DFT results

Crystal; Case; Functional; Remark; Result
amorphous In2O3; "O atom (neighbours In at 2.12 Å (which has 5 O), In at 2.15 Å (5 O), In at 2.24 Å (4 O), In at 2.43 Å (5 O); 2.59 Å from the defect) at interstitial H (charge -1; as H on metal; nearest metals In at 1.9 Å, In at 1.9 Å, In at 2.6 Å, In at 2.6 Å and In at 3.8 Å)"; HSE06 on r2SCAN geometries; "such values missed their lab check; a learned potential made the glass; usually not the lowest form at this charge"; "nuclear quadrupole coupling constant C_Q of ¹⁷O 2.15 MHz; EFG tensor asymmetry 0.65"
tetragonal zirconium(IV) oxide; substitutional S on the O site (S_O); r2SCAN with HSE06 band edges; the host's gap may be too narrow; "transition level ε(2+/0) measured from the VBM 2.55 eV; transition level ε(2+/0) measured down from the CBM 3.16 eV"
α-cristobalite SiO2(101) with 4.9 Si-H per nm²; etch step (*O)3SiH + HF(g) + HF(g) → (*O)3SiF + HF(g) + H2(g) (HF replacing H, with a second HF as the proton's relay), 1.63 nm² cell; HSE06-D3(BJ)//r2SCAN+rVV10; -; vacuum-referenced energy of the slab's lowest unoccupied state after reaction and desorption of any volatile product -0.63 eV
amorphous In-Zn oxide (In:Zn = 5:1); O atom (bonded to 4 In at 2.14 to 2.28 Å), defect-free, quenched sample 2; LAK on r2SCAN geometries; "such values missed their lab check; a learned potential made the glass"; nuclear quadrupole coupling constant C_Q of ¹⁷O -2.74 MHz
bare (0001) face of cobalt; "reaction HfCp(OMe)3 → C8H13HfO3* + H* (by C-H scission; HfCp(OMe)3 = (cyclopentadienyl)trimethoxohafnium), 0.84 nm² supercell"; r2SCAN+rVV10; crowded by its periodic images; "transition-state Bader charge of the reacting Co atom 0.11 e; transition-state Bader charge of the reacting C atom -0.34 e; transition-state Bader charge of the reacting H atom -0.12 e"
monoclinic hafnium(IV) oxide; Ta interstitial (Ta_i), total magnetization (μB): 1 for q = +4, 0 for q = +3; HSE06; "the spin is unsure; an unsure charge correction"; "transition level ε(4+/3+) measured from the VBM 3.08 eV; transition level ε(4+/3+) measured down from the CBM 2.64 eV"
the reaction C2H4* → CH2CH* + H* on Al/Sc-terminated Al3Sc(111) precovered with 13.8 N per nm²; 1.16 nm² cell; harmonic transition-state theory on r2SCAN+rVV10//rev-vdW-DF2; "the same calculation in rev-vdW-DF2 missed its lab check on clean surfaces' barriers; the surface itself rearranges; the layer rearranges into a lower form than its reference; the layer has a lower arrangement that the search missed; the barrier may be too high, as the path starts above the reactants' lowest state; counts from the reactant's rearranged layer; the top may be too high, as its layer is in a higher form than the reactant's; the layer is metastable"; "200 °C forward rate constant, log10(k/s⁻¹) -8.0; 300 °C forward rate constant, log10(k/s⁻¹) -4.3; 400 °C forward rate constant, log10(k/s⁻¹) -1.7"
indium gallium oxide (amorphous, 2 In per 1 Ga); O atom (bonded to 3 In and 1 Ga at 1.83 to 2.60 Å) (the higher in coupling of 2 such), melt-quench model no. 2, without defects; r2SCAN; "such values missed their lab check; a learned potential made the glass"; "nuclear quadrupole coupling constant C_Q of ¹⁷O -3.42 MHz; EFG tensor asymmetry 0.41"
reaction CF3CHFCHF2⁺(g) → CF3CHFCHF⁺(g) + F(g); parent molecule: 1,1,1,2,3,3-hexafluoropropane; ωB97M-V//ωB97X-D3(BJ); not checked against measurements; energy change on dissociation at 0 K 2.16 eV
amorphous InGaZnO4 of low density (5.24 g/cm³); Zn atom (bonded to 4 O at 1.91 to 2.09 Å), defect-free, quenched sample 4; HSE06 on r2SCAN geometries; "such values missed their lab check; a learned potential made the glass"; ⁶⁷Zn quadrupole coupling constant (C_Q) 17.9 MHz
V_O–H complex near the a-Al2O3/a-InGaZn4O7 interface; 2.2 Å into the a-InGaZn4O7 from interface 1; TASK; "one site in one model; a metastable level in HSE06; the glass itself may hold the carrier; the passivant doesn't stay bonded at the defect; the same calculation in HSE06 missed its lab check"; thermodynamic charge-state transition energy (+2/+1) measured from the valence band top of amorphous InGaZn4O7 0.41 eV
ring opening of adsorbed cyclo[C(CHC)CHCHCHCH] to CHCHCHCHCCHC* on Ru(10-11); -; r2SCAN+rVV10//rev-vdW-DF2; the same calculation in rev-vdW-DF2 missed its lab check; transition-state energy relative to the adsorbed reactant 0.84 eV